Simulation summary

LC-ωPBE-D3(BJ)/SMD//B3LYP-D4 run on aqueous-phase oxidation of SiH(OH)2-GeH3 (a model cluster for SiGe) with H2SO5 at the Si-Ge bond, 3 further explicit waters, etchant at 1 mol/L, its parts already together, multistep oxidation (remark: this method missed its lab check; in ωB97M-V/SMD it lies below a neighboring minimum, so is no barrier from that side) finished: G_rel of the 2nd TS (H transfer, 25 °C, reference: reactants at infinite separation) = 39.6 kJ mol⁻¹
DLPNO-CCSD(T)/CBS//B3LYP-D4 plus ωB97M-V/SMD solvation run on aqueous reaction between the HF2⁻ anion and SiH3-Br that breaks the Si–Br bond, 3 further explicit waters, etchant at 1 mol/L, associative path (remark: this method missed its lab check; no saddle was found, so a constrained structure stands in for it) finished: ΔG of TS2 vs. separated reactants (Si–Br cleavage, 25 °C) = -21.9 kJ mol⁻¹
ωB97M-V/SMD//B3LYP-D4 run on aqueous Si-Br scission on post-halogen-etch Si (Si(SiH3)3-Br cluster) with F⁻ as the attacking species, 1 further explicit water, etchant at 1 mol/L, associative path (remark: this method missed its lab check; no saddle was found, so a constrained structure stands in for it; with so few waters the separated reactants lie too high, so the etchant seems too reactive) finished: ΔG of TS2 vs. separated reactants (Si–Br cleavage, 25 °C) = -78.8 kJ mol⁻¹
r2SCAN-D4/SMD//B3LYP-D4 run on the aqueous cleavage of the Si-Si bond of Si(SiH3)(OH)2-SiH3 (a cluster model of silicon) by water, 4 further explicit waters, in pure water, direct path with no adduct (remark: this method missed its lab check; in ωB97M-V/SMD it lies below a neighboring minimum, so is no barrier from that side) finished: G_rel of the 2nd TS (H transfer, 25 °C, reference: reactants at infinite separation) = 49.1 kJ mol⁻¹
r2SCAN-D4/SMD//B3LYP-D4 run on the aqueous cleavage of the Si-Ge bond of Si(GeH3)(SiH3)(OH)-GeH3 (a cluster model of SiGe) by HF2⁻, 3 further explicit waters, etchant at 1 mol/L, associative path (remark: this method missed its lab check; no saddle was found, so a constrained structure stands in for it) finished: ΔG of TS2 vs. separated reactants (Si–Ge cleavage, 25 °C) = 55.9 kJ mol⁻¹
DLPNO-CCSD(T)/CBS//B3LYP-D4 plus ωB97M-V/SMD solvation run on the aqueous cleavage of the Si-N bond of Si(OH)F2-NHSiH3 (a cluster model of silicon nitride) by HO2⁻ (keeping its O-O bond), 3 further explicit waters, etchant at 1 mol/L, associative path (remark: this method missed its lab check; in ωB97M-V/SMD it lies below a neighboring minimum, so is no barrier from that side) finished: G_rel of the 2nd TS (H transfer, 25 °C, reference: reactants at infinite separation) = 0.4 kJ mol⁻¹, Gibbs free energy of the fourth transition state (Si-N bond cleavage) relative to the separated reactants at 25 °C = 5.6 kJ mol⁻¹
ωB97M-V/C-PCM//B3LYP-D4 run on Si–Si bond cleavage in the silicon cluster model SiH3-SiH3 by NH2O⁻ in aqueous solution, 3 further explicit waters, etchant at 1 mol/L, associative path (remark: this method missed its lab check; in ωB97M-V/SMD it lies below a neighboring minimum, so is no barrier from that side; the vibrations don't confirm a saddle) finished: Gibbs energy of the second transition state relative to the separated reactants (Si-O forms and Si-Si breaks, 25 °C) = 31.8 kJ/mol
LC-ωPBE-D3(BJ)/SMD//B3LYP-D4 run on aqueous-phase scission of the scandium–oxygen bond in ScF2(H2O)-OSc(OH)2(H2O) (a molecular model for Sc2O3) by H3PO4, 3 further explicit waters, etchant at 1 mol/L, a path on which the metal first binds the new group (remark: this method missed its lab check; in ωB97M-V/SMD it lies below a neighboring minimum, so is no barrier from that side; includes the metal's uptake of water; the metal may hold too few waters; forms with a further bridge, which can be much lower, were left out) finished: G_rel of the 2nd TS (H transfer, 25 °C, reference: reactants at infinite separation) = -121.6 kJ mol⁻¹